Computed values

the aqueous equilibrium [Mg(H2O)6]²⁺ + C10H12N2O8⁴⁻ ⇌ [Mg(C10H12N2O8)(H2O)]²⁻ + 5 H2O, ligand, in any protonation state: ethylenediaminetetraacetate by ωB97M-V/SMD//B3LYP-D4 with 12 explicit outer waters (remark: this method missed its lab check; the method's mean absolute error on like measurements is 2.5 log units) => log stability constant (log₁₀ K) at 25 °C 26.0, standard-state reaction Gibbs free energy (25 °C) -148.7 kJ/mol
[VO(H2O)5]²⁺ + NH2OH ⇌ [VO(NH2OH)(H2O)4]²⁺ + H2O in water, ligand, in any protonation state: hydroxylamine by PBE0-D3(BJ)/SMD//B3LYP-D4 with no outer waters (remark: the same calculation in ωB97M-V/SMD missed its lab check; the method's mean absolute error on like measurements is 10.0 log units) => log stability constant (log₁₀ K) at 25 °C 6.6